HSE12 predicts that monoclinic SrKTlO<sub>2</sub> (C2/m) has a calculated energy gap of 2.95 eV.

r²SCAN-L predicts that tetragonal CdHgS<sub>2</sub> (I-42d) (+1.5% biaxial strain in the (100) plane, other dimensions held) has an energy difference ΔE with respect to the unstrained lattice of 3.539 meV atom⁻¹ and a mean biaxial stress (tension positive) of 1.660 GPa.

MACE-MPA-0 (machine-learned potential) predicts that orthorhombic RbKAuAs (Ama2) has a Debye temperature from elastic wave velocities of 128.9 K.

DFT (r2SCAN) gives Ca4BiTe2Br (I4/mmm) (at 2 GPa) a mean atomic volume of 30.7 Å³ per atom.